Simulation summary

crystal & symmetry & system & theory & remark & result \\
\hline
Ni4Rh3 & C2/m & - & mBEEF & doubtful: it includes the strain energy of another functional's geometry & formation energy 0.07 eV/atom \\
ordered Ga0.6Al0.4P0.8Sb0.2 & Imm2 & +3% biaxial strain in the (001) plane & PET-OMAD-S (machine-learned potential) & - & energy relative to the unstrained cell 12.14 meV/atom; mean in-plane stress, positive in tension 2.860 GPa \\